DFT results

* MoMnIrGe (F-43m): DFT-r2SCAN bare conduction-electron plasma energy E_p 2.81 eV, energy of the lowest plasmon mode 22.16 eV, absorptance averaged over the solar spectrum in the opaque limit 47 %, daylight transmittance of a 10 nm film 13 %, average imaginary part of the interband relative permittivity (800–2500 nm) 16
* SrIr2As2 (I4/mmm): DFT-r2SCAN bare conduction-electron plasma energy E_p 4.37 eV, lowest bare plasma energy over all polarisations 4.14 eV, energy of the lowest plasmon mode 8.17 eV, absorptance averaged over the solar spectrum in the opaque limit 53 %, daylight transmittance of a 10 nm film 36 %, bandwidth of hyperbolic dispersion 0.00 eV
* SrPd4Sn2 (I4/mcm): DFT-r2SCAN bare conduction-electron plasma energy E_p 4.24 eV, lowest bare plasma energy over all polarisations 3.78 eV, energy of the lowest plasmon mode 9.27 eV, −ε_1/ε_2 at 633 nm 0.50, absorptance averaged over the solar spectrum in the opaque limit 40 %, daylight transmittance of a 10 nm film 44 %
* Ca6Ag2Zn (Fmmm): DFT-r2SCAN bare conduction-electron plasma energy E_p 4.20 eV, lowest bare plasma energy over all polarisations 4.03 eV, energy of the lowest plasmon mode 9.89 eV, −ε_1/ε_2 at 633 nm 2.3, absorptance averaged over the solar spectrum in the opaque limit 27 %, daylight transmittance of a 10 nm film 63 %
* C15 HfZn2: DFT-r2SCAN bare conduction-electron plasma energy E_p 4.32 eV, energy of the lowest plasmon mode 14.66 eV, −ε_1/ε_2 at 633 nm 0.33, absorptance averaged over the solar spectrum in the opaque limit 40 %, daylight transmittance of a 10 nm film 30 %, average imaginary part of the interband relative permittivity (800–2500 nm) 43
* Ca3Ni2Si4 (C2/m): DFT-r2SCAN bare conduction-electron plasma energy E_p 3.53 eV, lowest bare plasma energy over all polarisations 2.55 eV, energy of the lowest plasmon mode 14.21 eV, absorptance averaged over the solar spectrum in the opaque limit 49 %, daylight transmittance of a 10 nm film 40 %, bandwidth of hyperbolic dispersion 0.00 eV
* UCo3B2 (P6/mmm): DFT-r2SCAN bare conduction-electron plasma energy E_p 3.68 eV, lowest bare plasma energy over all polarisations 2.32 eV, energy of the lowest plasmon mode 14.74 eV, absorptance averaged over the solar spectrum in the opaque limit 40 %, daylight transmittance of a 10 nm film 17 %, bandwidth of hyperbolic dispersion 0.00 eV
* ZrTa3 (Cmmm): DFT-r2SCAN bare conduction-electron plasma energy E_p 6.47 eV, lowest bare plasma energy over all polarisations 5.34 eV, energy of the lowest plasmon mode 9.19 eV, −ε_1/ε_2 at 633 nm 1.1, absorptance averaged over the solar spectrum in the opaque limit 31 %, daylight transmittance of a 10 nm film 45 %
* LaPd8In2 (C2/m): DFT-r2SCAN bare conduction-electron plasma energy E_p 3.83 eV, lowest bare plasma energy over all polarisations 3.45 eV, −ε_1/ε_2 at 633 nm 0.12, absorptance averaged over the solar spectrum in the opaque limit 40 %, daylight transmittance of a 10 nm film 26 %, bandwidth of hyperbolic dispersion 0.00 eV
* SmNi2Sb2 (P4/nmm): DFT-r2SCAN bare conduction-electron plasma energy E_p 3.92 eV, lowest bare plasma energy over all polarisations 3.49 eV, energy of the lowest plasmon mode 15.61 eV, absorptance averaged over the solar spectrum in the opaque limit 44 %, daylight transmittance of a 10 nm film 26 %, bandwidth of hyperbolic dispersion 0.00 eV
* PdPtSn2 (P2_1/m): DFT-r2SCAN bare conduction-electron plasma energy E_p 6.26 eV, lowest bare plasma energy over all polarisations 5.63 eV, energy of the lowest plasmon mode 12.75 eV, −ε_1/ε_2 at 633 nm 0.62, absorptance averaged over the solar spectrum in the opaque limit 30 %, daylight transmittance of a 10 nm film 27 %
* Ta10Ge7 (P-31m): DFT-r2SCAN bare conduction-electron plasma energy E_p 2.98 eV, lowest bare plasma energy over all polarisations 2.93 eV, energy of the lowest plasmon mode 20.66 eV, −ε_1/ε_2 at 633 nm 0.05, absorptance averaged over the solar spectrum in the opaque limit 42 %, daylight transmittance of a 10 nm film 23 %